Relaxed structures from a DFT study of Ge on Ga's site next to a vacancy of N in GaN (P63mc)

They can include metastable forms, forms that only their symmetry keeps from distorting, and reference structures, such as a clean host or a free molecule. Many lattices were held, and may come from another functional. Learned potentials proposed many of the starting structures, and made any amorphous part.

A supercell with the defect (77 Ga, 1 Ge and 77 N atoms, charge +1, net moment 1 μB), relaxed in HSE06:
155
Lattice="11.1438 -2.7574 5.1846 -1.592 -8.2721 10.3692 6.3679 -5.5148 -10.3692" pbc="T T T"
N 7.939 -6.393 -8.415
Ga 6.368 -7.35 -7.772
N 6.37 -7.351 -5.821
N 9.554 -7.349 -5.822
N 12.751 -7.349 -5.822
N 4.779 -4.594 -5.786
Ga 6.37 -9.194 -5.194
Ga 4.778 -6.444 -5.168
Ga 7.962 -6.445 -5.167
Ga 11.149 -6.433 -5.185
N 6.368 -9.193 -3.237
N 9.554 -9.19 -3.232
N 12.743 -9.187 -3.232
N 15.942 -9.149 -3.234
N 4.776 -6.437 -3.219
N 7.963 -6.439 -3.219
N 11.161 -6.436 -3.231
N 3.181 -3.675 -3.219
N 6.368 -3.676 -3.208
Ga 4.772 -10.116 -2.643
Ga 7.962 -10.109 -2.6
Ga 11.147 -10.107 -2.594
Ga 14.334 -10.095 -2.593
Ga 6.368 -7.358 -2.587
Ga 9.561 -7.354 -2.59
Ga 12.752 -7.355 -2.591
Ga 4.773 -4.596 -2.582
Ga 7.962 -4.599 -2.583
Ga 15.95 -7.337 -2.538
N 6.325 -12.844 -0.672
N 4.775 -10.158 -0.673
N 7.956 -10.112 -0.641
N 11.144 -10.108 -0.639
N 14.333 -10.104 -0.641
N 3.19 -7.37 -0.635
N 6.36 -7.37 -0.631
N 9.552 -7.355 -0.636
N 12.742 -7.351 -0.639
N 4.77 -4.597 -0.63
N 7.954 -4.603 -0.631
N 11.144 -4.599 -0.639
N 3.171 -1.825 -0.63
Ge 4.773 -11.95 0.016
Ga 7.948 -11.941 -0.004
Ga 11.135 -11.945 -0.002
Ga 14.322 -11.946 -0.011
Ga 6.368 -9.204 -0.003
Ga 9.552 -9.192 -0.001
Ga 12.737 -9.191 0.001
Ga 4.774 -6.436 0.003
Ga 7.957 -6.442 0.002
Ga 11.144 -6.437 0
Ga 14.32 -6.429 0.017
Ga 3.179 -3.673 0.002
Ga 6.364 -3.677 0.002
Ga 9.549 -3.684 -0.007
Ga 1.58 -0.915 -0.003
N 14.318 -11.95 1.946
N 9.548 -3.684 1.948
N 9.544 -14.703 1.957
N 7.908 -11.951 1.953
N 11.124 -11.95 1.953
N 3.209 -9.231 1.951
N 6.342 -9.231 1.954
N 9.541 -9.198 1.954
N 12.734 -9.194 1.955
N 1.601 -6.444 1.952
N 4.774 -6.439 1.956
N 7.95 -6.447 1.957
N 11.141 -6.439 1.954
N 3.178 -3.665 1.956
N 6.364 -3.677 1.957
Ga 6.339 -12.853 2.65
Ga 9.534 -12.869 2.594
Ga 12.725 -12.867 2.583
Ga 7.955 -10.112 2.6
Ga 11.139 -10.111 2.592
Ga 14.325 -10.114 2.593
Ga 3.192 -7.364 2.593
Ga 6.358 -7.363 2.595
Ga 9.549 -7.357 2.592
Ga 12.733 -7.356 2.596
Ga 1.593 -4.599 2.589
Ga 4.771 -4.594 2.592
Ga 7.954 -4.601 2.588
Ga 11.141 -4.6 2.585
Ga 3.178 -1.828 2.595
Ga 6.365 -1.839 2.589
Ga 4.775 -10.138 2.651
N 14.366 -15.603 4.51
N 9.549 -12.866 4.545
N 12.737 -12.87 4.541
N 1.594 -10.112 4.548
N 11.145 -10.112 4.546
N 3.187 -7.359 4.544
N 6.371 -7.353 4.547
N 9.553 -7.352 4.546
N 12.736 -7.357 4.55
N 1.595 -4.596 4.542
N 4.779 -4.595 4.546
N 7.969 -4.583 4.546
N 11.144 -4.593 4.544
N 6.368 -12.867 4.584
N 4.778 -10.11 4.584
N 7.96 -10.11 4.55
Ga 12.743 -14.7 5.178
Ga 14.325 -11.961 5.179
Ga 4.777 -11.948 5.22
Ga 7.969 -11.943 5.201
Ga 11.143 -11.949 5.181
Ga 3.175 -9.187 5.202
Ga 6.379 -9.184 5.201
Ga 9.556 -9.19 5.185
Ga 12.739 -9.197 5.183
Ga 1.595 -6.434 5.174
Ga 4.777 -6.433 5.185
Ga 7.964 -6.428 5.181
Ga 11.145 -6.436 5.182
Ga 3.186 -3.677 5.182
Ga 6.369 -3.675 5.183
Ga 9.561 -3.674 5.178
N 12.786 -14.709 7.135
N 7.964 -11.95 7.148
N 11.154 -11.956 7.136
N 3.18 -9.189 7.149
N 6.37 -9.186 7.148
N 9.555 -9.191 7.139
N 1.592 -6.432 7.131
N 4.775 -6.432 7.139
N 7.966 -6.418 7.136
N 11.147 -6.426 7.137
Ga -0.005 -7.351 7.727
Ga 9.558 -12.87 7.778
Ga 12.741 -12.871 7.782
Ga 1.587 -10.108 7.783
Ga 4.776 -10.106 7.786
Ga 7.962 -10.11 7.779
Ga 11.148 -10.114 7.771
Ga 3.182 -7.349 7.777
Ga 6.37 -7.343 7.776
Ga 9.553 -7.349 7.771
N 4.768 -10.108 9.737
N 7.954 -10.114 9.73
N 11.147 -10.113 9.724
N 3.164 -7.349 9.735
N 6.36 -7.348 9.729
N 9.55 -7.349 9.724
Ga 9.55 -9.192 10.34
Ga 11.141 -11.952 10.362
Ga 3.179 -9.189 10.372
Ga 6.362 -9.188 10.361
N 11.14 -11.952 12.318
N 6.361 -9.19 12.317
N 9.548 -9.193 12.292
Ga 7.959 -10.111 12.909
